Computed values

the study of a defect (r2SCAN+rVV10, against HSE06's band edges) predicts that interstitial H in In2ThI6 (P21/c) has a defect's formation energy in mid-gap, under the growth that favours it of 1.40 eV. the study of a defect (r2SCAN+rVV10, against HSE06's band edges) predicts that an interstitial H atom in ordered ReTe0.5Se1.5 (P-1) has a defect's formation energy in mid-gap, under the growth that favours it of 1.59 eV. the study of a defect (r2SCAN, against HSE06's band edges) gives a C substitutional on N in orthorhombic LiMgN a defect's formation energy in mid-gap, under the growth that favours it of 2.00 eV. the study of a defect (r2SCAN, against HSE06's band edges) gives a Be substitutional on Al in Al2H3F3 (R32) a defect's formation energy in mid-gap, under the growth that favours it of 1.37 eV. the study of a defect (r2SCAN, against HSE06's band edges) gives a Na substitutional on Sr in Sr2IrTaO6 (C2/m) a defect's formation energy in mid-gap, under the growth that favours it of -0.61 eV. the study of a defect (r2SCAN, against HSE06's band edges) gives interstitial H in BeB2S4 (I-4) a defect's formation energy in mid-gap, under the growth that favours it of 1.72 eV. the study of a defect (r2SCAN+rVV10, against HSE06's band edges, with one trapped carrier's self-interaction removed) predicts that a Na substitutional on Cd in TlCdCl3 (Pnma) has a defect's formation energy in mid-gap, under the growth that favours it of -0.48 eV. the study of a defect (r2SCAN+rVV10, against HSE06's band edges) gives the H self-interstitial in Li2PdH6 (Fm-3m) a defect's formation energy in mid-gap, under the growth that favours it of 0.27 eV and a formation energy of interstitial H⁺ at the valence-band top, from H2 gas of -0.50 eV. the study of a defect (r2SCAN, against HSE06's band edges) predicts that an interstitial H atom in Lu2Te3 (R-3) has a defect's formation energy in mid-gap, under the growth that favours it of 1.70 eV. the study of a defect (r2SCAN+rVV10, against HSE06's band edges) predicts that a Sb substitutional on Te in Cs3AlTe3 (P21/c) has a defect's formation energy in mid-gap, under the growth that favours it of 0.41 eV. the study of a defect (r2SCAN, against HSE06's band edges, with one trapped carrier's self-interaction removed) gives an interstitial H atom in Ca3Sb2 (Pnma) a defect's formation energy in mid-gap, under the growth that favours it of 0.18 eV. the study of a defect (r2SCAN+rVV10, against HSE06's band edges) predicts that an interstitial H atom in CsYHgSe3 (Cmcm) has a defect's formation energy in mid-gap, under the growth that favours it of 1.70 eV and a formation energy of interstitial H⁺ at the valence-band top of 0.52 eV. the study of a defect (r2SCAN+rVV10, against HSE06's band edges, with one trapped carrier's self-interaction removed) gives a Ca substitutional on Y in YBiCl6 (Fdd2) a defect's formation energy in mid-gap, under the growth that favours it of 0.03 eV. the study of a defect (r2SCAN, against HSE06's band edges) predicts that a Tl substitutional on Pb in phoenicochroite (Pb2CrO5) has a defect's formation energy in mid-gap, under the growth that favours it of 0.84 eV. the study of a defect (r2SCAN, against HSE06's band edges) gives interstitial H in NaBiS2 (R-3m) a defect's formation energy in mid-gap, under the growth that favours it of 1.07 eV and a formation energy of interstitial H⁺ at the valence-band top of 0.01 eV. the study of a defect (r2SCAN+rVV10, against HSE06's band edges) predicts that a Sb substitutional on Te in KLiTe (P4/nmm) has a defect's formation energy in mid-gap, under the growth that favours it of 0.44 eV.